Calculated properties

compound & symmetry & method & energy of mixing from Ga2SbBi and Al2SbBi in the I-42d structure [meV/atom] \\
\hline
AlGaSbBi & I212121, #24 & GGA-PBE & 3.834 \\